compound, symmetry, case, method, remark, result
amorphous In-Ga oxide (In:Ga = 3:1), -, "O atom (neighbours Ga at 1.84 Å (which has 4 O), In at 2.17 Å (5 O), In at 2.25 Å (5 O), In at 2.42 Å (5 O); 3.09 Å from the defect) at an O vacancy (charge +1; the missing O was bonded to 4 In; nearest metals In at 2.0 Å, In at 2.2 Å, In at 2.3 Å, In at 3.0 Å and Ga at 3.2 Å)", LAK on r²SCAN geometries, not checked against measurements; a learned potential made the glass; it may ionize in a larger cell; this form is never the stable one in HSE06, isotropic hyperfine interaction constant of the ¹⁷O nucleus -82.0 MHz; smallest-magnitude principal component of the oxygen-17 hyperfine interaction -73.0 MHz; intermediate-magnitude ¹⁷O A-tensor principal component -74.0 MHz; largest-magnitude principal component of the oxygen-17 hyperfine interaction -100 MHz
amorphous SiO2 with a surface OH density of 4.1 nm⁻², -, "band of the antisymmetric deformation of CH3 bonded to Si (4 modes per cell) at the reacting site before the step O-H* + O-SiMe2(NMe2)* → (O)2SiMe2* + HNMe2 (earlier: SiMe2(NMe2)2 binds at O-H and loses NMe2 as HNMe2), cell covering 1.5 square nanometres", PBEsol, "not checked against measurements; one small patch, and a learned potential made the glass", IR intensity per cell with the field normal to the surface 11 km/mol
nitrogen substituting for oxygen in amorphous gallium zinc oxide with Ga:Zn = 1:5, -, "at an O position whose bonds to Zn were 1.85, 1.94, 2.02 and 2.44 Å long before the defect was created", DD-PBE0, "a learned potential made the glass; not checked against measurements, and a related check on crystals missed; a single hole may be bound too weakly; one site in one model; includes a lasting rearrangement of the glass", effective U of the defect 0.04 eV
gas-phase ion-pair formation e⁻ + ZnEt(NEt2) → ZnEt⁻ + NEt2⁺ (rearranged) + e⁻, -, -, r²SCAN-D4//ωB97X-D3(BJ), not checked against measurements, thermochemical threshold at 0 K 7.40 eV
Mo3CoB3, Cmcm, "r2SCAN structure, axes a < b < c", PBEsol, -, average carrier speed at the Fermi level 3.00 ×10⁵ m/s
single Al adatom at an A-type step on Al(111) with Si in every other edge site, -, -, RPBE, "the same calculation in r2SCAN+rVV10 missed its lab check on barriers; the adatom is metastable, as it's lower once it enters or rearranges the surface; the added element's arrangement is assumed", "terrace hopping barrier, upper terrace 0.056 eV; barrier to adatom hopping along the ascending step edge, on the lower terrace side 0.435 eV; hopping barrier for interlayer transport down the step, measured from the upper-edge site 0.330 eV; Ehrlich–Schwoebel barrier for hopping (step-descent saddle energy minus terrace saddle energy) 0.116 eV; step-edge exchange barrier for downward transport, referenced to the adatom at the upper edge 0.026 eV; ES barrier for descent by exchange, E_saddle(step) − E_saddle(terrace) -0.189 eV"
calcium–mercury neutral-atom pair in isolation, -, "lowest electronic state found, classical scattering, repulsive part of the potential, vs. center-of-mass energy", scalar-relativistic Hartree-Fock, not checked against measurements, momentum transfer cross-section σ_mt at a collision energy of 100 eV 4.76 Å²; momentum transfer cross-section σ_mt at a collision energy of 300 eV 2.88 Å²; momentum transfer cross-section σ_mt at a collision energy of 1000 eV 1.57 Å²; momentum transfer cross-section σ_mt at a collision energy of 3000 eV 0.824 Å²
bare Cu(111) surface, -, "reaction SiH2(NEt2)2 → SiH(NEt2)2* + H* (SiH2(NEt2)2 = bis(diethylamino)silane), cell footprint 1.48 nm²", r²SCAN+rVV10, this method missed its lab check on barriers, E_a from the adsorbed state 0.08 eV; apparent activation energy relative to the separated reactants -1.71 eV
Al3Y, P6_3/mmc, 0.2 atomic percent excess aluminum, PBEsol + transition-state theory with r²SCAN vibrations, the same calculation in r2SCAN missed its lab check on diffusion in compounds; a lower path may exist, "activation energy for net-transport (non-tracer) diffusion of whole formula units along the c axis at 300 °C 3.47 eV; base-10 logarithm of the formula-unit diffusion coefficient for net, non-tracer transport parallel to c, in cm²/s, at 100 °C -48.4; base-10 logarithm of the formula-unit diffusion coefficient for net, non-tracer transport parallel to c, in cm²/s, at 300 °C -32.0; base-10 logarithm of the formula-unit diffusion coefficient for net, non-tracer transport parallel to c, in cm²/s, at 400 °C -27.5"
H at the Σ5 (310)[001] symmetric tilt grain boundary in fcc Rh, -, "interstitial, 4.38 solute atoms per nm²", LAK + Landauer transport, the same calculation in r2SCAN missed its lab check on pure metals' clean boundaries; may not be converged, solute contribution to the specific grain boundary resistance 0.015 fΩ m²; area-specific resistance 0.518 fΩ m²; 1 − T̄ (T̄ = mean electron transmission probability) 55.2 %; Landauer conductance per unit area 1.067 ×10¹⁵ S/m²
gaseous HfCp(OMe)3, -, name: (cyclopentadienyl)trimethoxohafnium, B2GP-PLYP-D3(BJ)//ωB97X-D3(BJ), not checked against measurements; the ion is at best metastable, adiabatic electron affinity E_ea -0.89 eV; vertical detachment energy of the anion 0.68 eV
"bare Si(100), with buckled dimers (p(2×2))", -, "C atom (in C3H9Si; bonded to 3 H and Si; one of 3 alike) of reacted SiMe3F (split into C3H9Si (on Si) and F (on Si)), coverage 0.85 per nm²", PBEsol ΔSCF on r²SCAN+rVV10 geometries, not checked against measurements; other products may be lower, core-level C 1s binding-energy shift (relative to C bonded to 3 H and Si in gaseous SiMe3F) -1.12 eV
porous methylated silica glass (SiCOH) containing two CH3 groups per three Si (modeled by Si27C18O45H54), -, one HF molecule, r²SCAN+rVV10, "not checked against measurements; the glass is a bond-switching model; in some cells the top is approximate, as no saddle converged, or a lower path may be missing, or one of the path's saddles is unconfirmed, so the barrier may be too low", "activation energy for permeation, from the gas phase to the top of the easiest path through the glass (median of 5 cells) -0.24 eV; ZPE-corrected E_a for permeation (energy maximum on the lowest-barrier route through the amorphous solid, relative to the free gaseous permeant, median of 5 cells) -0.20 eV; migration barrier from the lowest-energy site to the highest saddle point on the most favorable path through the glass, median across 5 simulation cells 0.28 eV; E_diff incl. ZPE (top of easiest path through the glass vs. lowest site, median of 5 cells) 0.24 eV"
L12 scandium trialuminide, -, relaxed using the r2SCAN functional, r²SCAN + Boltzmann transport with a constant relaxation time, this method missed its lab check on Hall coefficients for a constant mean free path, ordinary Hall coefficient R_0 in the weak-field limit at 295 K (negative for electron-like carriers) -2.69 ×10⁻¹⁰ m³/C
bare Ru(0001) surface, -, "reaction [C7H5O]* + HfCl4 → Cl* + [C7H5O]HfCl3* at a full inhibitor layer of benzaldehyde (bound by benzaldehyde → C7H5O* + ½ H2; 2.5 per nm²), cell footprint 1.57 nm²", r²SCAN+rVV10, not checked against measurements, adsorbed-product state energy with respect to the isolated reactants -1.38 eV
dissociation of adsorbed Si2H6 into 2 adsorbed SiH3 on the Ni/Si-terminated NiSi(111) surface, -, -, harmonic transition-state theory on r²SCAN+rVV10//rev-vdW-DF2, the same calculation in rev-vdW-DF2 missed its lab check on barriers, log10 of the forward rate coefficient in s⁻¹ at 200 °C 7.5; log10 of the forward rate coefficient in s⁻¹ at 300 °C 8.5; log10 of the forward rate coefficient in s⁻¹ at 400 °C 9.1; log10 of the backward rate constant in site⁻¹ s⁻¹ at 300 °C and unit coverages -5.5; reactive sticking coefficient at 300 °C (log10) -3.2
InGaZnO4 in the amorphous phase, -, "Zn atom (bonded to 4 O at 1.91 to 2.11 Å), quenched sample no. 5, free of defects", r2SCAN, such values missed their lab check; a learned potential made the glass, C_Q (e²qQ/h) of ⁶⁷Zn 24.2 MHz; asymmetry parameter of the nuclear quadrupole interaction 0.58
an isolated pair of neutral Al and Sn atoms, -, "lowest electronic state found, positive if the Sn end is positive", scalar-relativistic r²SCAN, -, dipole moment at R = 0.2 Å -1.28 D; dipole moment at R = 0.25 Å -2.23 D; dipole moment at R = 0.3 Å -0.88 D; dipole moment at R = 0.35 Å -0.61 D; dipole moment at R = 0.45 Å -1.82 D; dipole moment at R = 0.5 Å -1.31 D
Cu7Cd4As, Pnnm, "structure optimized with r2SCAN, axes chosen so that b > a > c", r2SCAN, -, ballistic conductance per unit area across the (001) plane 0.433 ×10¹⁵ S/m²; ballistic conductance per unit area across the (100) plane 0.408 ×10¹⁵ S/m²; ballistic conductance per unit area across the (010) plane 0.450 ×10¹⁵ S/m²; ballistic conductance per unit area across the (110) plane 0.427 ×10¹⁵ S/m²; ballistic conductance per unit area across the (101) plane 0.418 ×10¹⁵ S/m²; ballistic conductance per unit area across the (011) plane 0.445 ×10¹⁵ S/m²
hydroxylated (010) surface of β-Ga2O3 with terminal and bridging OH densities of 5.8 and 5.8 nm⁻² respectively, -, "band of the torsion of OH bonded to Ga (the higher in wavenumber of 2 such; 2 modes per cell), cell covering 1.4 square nanometres", r²SCAN+rVV10, noisy force constants, relative weight of the specified vibration in the band 74 %
the gas-phase dissociative ionization e⁻ + NMe2Pr → nPr + NMe2⁺ + 2 e⁻, -, "parent molecule: N,N-dimethylpropylamine", CCSD(T)//ωB97X-D3(BJ), "a ground state's spin is unsure; the ion is taken intact, though it has a lower isomer", thermochemical threshold at 0 K 12.27 eV
OH⁺ + ZrCl2(OH) + 2e⁻ fragmentation channel of gas-phase ZrCl2(OH)2 under electron impact, -, -, B2GP-PLYP-D3(BJ)//ωB97X-D3(BJ), not checked against measurements, thermochemical threshold at 0 K 18.35 eV
the gas-phase ion-pair formation e⁻ + Ge(OH)(dmap) → Ge(dmap)⁺ + OH⁻ + e⁻, -, dmap: 1-dimethylamino-2-propoxo, B2GP-PLYP-D3(BJ)//ωB97X-D3(BJ), not checked against measurements, thermochemical threshold at 0 K 7.81 eV
"amorphous SiOCN (hydrogen content 11 at.%, cell composition Si40O40N18C10H14)", -, one H2O molecule, transition-state theory on PBE0-D3(BJ) on r²SCAN+rVV10 geometries, "not checked against measurements; the glass is a bond-switching model; may hold only below about 10^1 Pa; for the intact gas, which may also react with the glass; uncertain by an order of magnitude or more; a real film may be far more permeable; in some cells the top is approximate, as no saddle converged", "log10 permeability in mol/(m s Pa) at 25 °C (dilute-gas limit, median of 5 cells) -18.0"